DFT results

Task: estimate the r2SCAN on r2SCAN+rVV10 geometries result for a Si atom (in a molecule with no bond to the surface; bonded to H and 3 N) of intact adsorbed SiH(NMe2)3 on α-cristobalite SiO2(101) with OSiMe3 and OH coverages of 2.4 and 2.4 nm⁻² (coverage 0.61 per nm²) (remark: one of several forms of this termination).
Answer: Bader effective charge of silicon in the ground state 2.97 e, Bader charge of Si with the core hole (hole charge included) 2.72 e and adsorbate Bader electron gain in the core-hole state (overstates charge transfer) 0.09

Q: What does r2SCAN on r2SCAN+rVV10 geometries give for a surface Si atom (bonded to 3 C, and to N of the adsorbate; level with the adsorbate-free surface's top heavy atom; one of 3 alike) beside intact adsorbed Hf(NMe2)4 on clean (11-20) surface of the 4H polytype of SiC (coverage 0.93 per nm²) (remark: partly dissociated, with a bond stretched by over 18%)?
A: The Bader effective charge of silicon in the ground state is 2.81 e, the Bader charge of Si with the core hole (hole charge included) is 1.98 e and the spread of the Si 2p3/2 initial-state shifts across like atoms (highest minus lowest) is 0.33 eV.

Task: estimate the r2SCAN result for vacancy-mediated Si diffusion in cubic PtAl2 in Fm-3m, no. 225 (on Al's site, paired with a vacancy of Al).
Answer: net Bader charge of the Si atom in the transition state 0.93 e, Si magnetic moment at the saddle point 0 Bohr magnetons, saddle-point relaxation volume -3.7 Å³, minimum Si-Pt distance at the transition state 2.30 angstrom and minimum Si-Al distance at the transition state 2.98 angstrom

Q: What does r2SCAN give for an additional silicon atom in the amorphous W50Si20N30 matrix (relaxed from the largest voids, mean over sites) (remark: a learned potential made the glass)?
A: The net Bader charge on Si in the relaxed resting position is 0.46 e, the atoms-in-molecules (AIM) volume of Si at its stable site is 11.6 Å³, the Si magnetic moment at the energy minimum is 0 Bohr magnetons and the nearest-neighbor distance of Si in the relaxed structure is 2.12 angstrom.

Task: estimate the r2SCAN on r2SCAN+rVV10 geometries result for a surface Si atom (bonded to 6 Ni, and to Hf of the adsorbate; 1.4 Å below the adsorbate-free surface's top heavy atom) beside reacted HfI4 (split into HfI2 (on Ni and Si), I (on Ni) and I (on Si)) on bare NiSi (010) substrate (Pnma axes, b < a, c) (coverage 0.89 per nm²) (remark: the thin slab distorts; the surface is metastable, as it has a lower form; other products may be lower).
Answer: Bader effective charge of silicon in the ground state 0.33 e and Bader charge of Si with the core hole (hole charge included) -0.45 e

Q: What does r2SCAN on r2SCAN+rVV10 geometries give for a Si atom (in C6H16NSi; bonded to 2 H and N, and to O of the surface) of reacted SiH3(NiPr2) (split into C6H16NSi (on O) and H (on Zn)) on hydroxylated (0001) slab of wurtzite ZnO (bridging OH: 5.6 nm⁻²) (coverage 0.92 per nm²) (remark: the slab has an unscreened polarization field; other products may be lower)?
A: The Bader effective charge of silicon in the ground state is 2.89 e, the Bader charge of Si with the core hole (hole charge included) is 2.48 e and the adsorbate Bader electron gain in the core-hole state (overstates charge transfer) is 0.35.

Q: What does r2SCAN on r2SCAN+rVV10 geometries give for a Si atom (in Cl3Si; bonded to 3 Cl, and to Ti of the surface; one of 2 alike) of the adsorbed product of the step Si2Cl6 → SiCl3* + SiCl3* (SiCl3 = trichlorosilyl) on clean TiN(100) surface (coverage 0.86 per nm²) (remark: the product may have lower forms)?
A: The Bader effective charge of silicon in the ground state is 1.59 e, the Bader charge of Si with the core hole (hole charge included) is 1.07 e and the adsorbate Bader electron gain in the core-hole state (overstates charge transfer) is 0.80.

Q: What does r2SCAN on r2SCAN+rVV10 geometries give for a Si atom (in SiH2; bonded to 2 H, and to 2 O of the surface) of reacted SiH2Cl2 (split into SiH2 (on O) and 2 × Cl (on La)) on hydroxylated hexagonal La2O3(0001), with 10.0 OH per nm² (coverage 0.83 per nm²) (remark: one of several forms of this termination; the surface is metastable, as it has a lower form; other products may be lower; a little less sure, as it converged slowly)?
A: The Bader charge of Si with the core hole (hole charge included) is 2.54 e and the adsorbate Bader electron gain in the core-hole state (overstates charge transfer) is 0.40.

Q: What does r2SCAN on r2SCAN+rVV10 geometries give for a Si atom (bonded to 3 O and C, and to O of the surface) of intact adsorbed Si(nPr)(OMe)3 on hydroxylated monoclinic ZrO2(-111), with 4.5 bridging OH per nm² (coverage 0.75 per nm²) (remark: a bond of the surface opens)?
A: The Bader effective charge of silicon in the ground state is 3.10 e, the Bader charge of Si with the core hole (hole charge included) is 2.85 e and the adsorbate Bader electron gain in the core-hole state (overstates charge transfer) is 0.29.

Task: estimate the r2SCAN on r2SCAN+rVV10 geometries result for a surface Si atom (bonded to 2 Si and Ge, and to Si of the adsorbate; 0.5 Å below the adsorbate-free surface's top heavy atom) beside reacted Si2H6 (split into SiH3 (on Si) and SiH3 (on Ge)) on bare Si0.5Ge0.5(100), with buckled dimers (p(2×2)) (coverage 0.82 per nm²) (remark: one random arrangement of the alloy; other products may be lower).
Answer: Bader effective charge of silicon in the ground state -0.01 e and Bader charge of Si with the core hole (hole charge included) -1.29 e

Task: estimate the r2SCAN on r2SCAN+rVV10 geometries result for a Si atom (bonded to 2 H and 2 N) of intact adsorbed SiH2(NHtBu)2 on fluorinated (-111) facet of m-HfO2 (θ_F = 18.3 nm⁻²) (coverage 0.76 per nm²) (remark: the surface is metastable, as it has a lower form; a bond of the surface opens).
Answer: Bader effective charge of silicon in the ground state 2.88 e, Bader charge of Si with the core hole (hole charge included) 2.49 e and adsorbate Bader electron gain in the core-hole state (overstates charge transfer) 0.13

Q: What does r2SCAN give for substitutional Si on the Nb site in amorphous NbN (mean over sites) (remark: a learned potential made the glass)?
A: The QTAIM charge of Si is 1.78 e, the atomic volume of Si from Bader analysis is 8.6 Å³, the on-site magnetic moment of Si is 0 Bohr magnetons and the shortest Si–X distance (X = any atom) is 1.80 angstrom.